| Formula | System | Theory | Remark | Infrared intensity (per cell, field normal to the surface) [km/mol] |
|---|---|---|---|---|
| α-cristobalite SiO2(101) surface with 4.9 single silanol groups per nm² | band of the O-H stretch of weakly hydrogen-bonded OH bonded to Si (one mode per cell) at the reacting site before the step O-SiMe3* + SiH2(NEt2)2 → O-SiH2(NEt2)* + SiMe3(NEt2) (earlier: SiMe3(NMe2) binds at O-H and loses NMe2 as HNMe2), computational cell 1.6 nm² in area | r2SCAN+rVV10 | not checked against measurements | 17 |